Calculated properties

At the TM level, TiCuAu in P6/mmm shows an electronic DOS in a window of about ±0.4 eV centered on the Fermi energy of 0.736 states/eV per atom.

At the r2SCAN level, In4ZnS3 in P2/c shows an electronic DOS in a window of about ±0.4 eV centered on the Fermi energy of 0.261 states/eV per atom.

According to r2SCAN, molybdenum mononitride in I4/mmm (on the lattice of CrN) has an electronic DOS in a window of about ±0.4 eV centered on the Fermi energy of 0.689 states/eV per atom.

According to PBEsol, Pd5Cu3 in P63/mcm has an electronic DOS in a window of about ±0.4 eV centered on the Fermi energy of 1.167 states/eV per atom and an energy per atom referenced to the P4/mmm structure of 135.9 meV atom⁻¹.